DFT results

We ran RS-DDH on MgZn₅Se₆ [Pmm2, orthorhombic] and found that its calculated direct band gap is 2.680 eV. When Ga₃AlAs₂Sb₂ [P3m1, trigonal] is calculated with M08-SO, the calculated direct band gap is 1.702 eV. When BeS (beryllium sulfide) [P-3m1, trigonal] (lattice fixed to that of BeSe) is calculated with HSE06+D3(BJ), the calculated direct band gap is 5.505 eV. We ran HISS+SOC on TlCdRhCl6 [P312] (-1% biaxial strain in the (10-10) plane) and found that its calculated direct band gap is 3.987 eV, its ΔE vs. the undeformed cell is 0.561 meV/atom and its average in-plane stress (tensile positive) is -0.314 GPa. When CaGeTe₂ [Pm, monoclinic] is calculated with SCAN+rVV10, the calculated direct band gap is 1.097 eV. When CdHg₃Te₄ [I-42m, tetragonal] is calculated with r2SCANh, the calculated direct band gap is 0.308 eV. When rock-salt PbSe [Fm-3m] is calculated with GW (G0W0@HSE06), the calculated direct band gap is 0.937 eV. Experiment gives it a smallest direct gap of 0.29 eV (rocksalt, 300 K). We ran v2-sregTM on LuInW2O8 [P-3m1] (remark: doubtful: the result may owe much to the strain of another method's geometry) and found that its calculated direct band gap is 4.252 eV.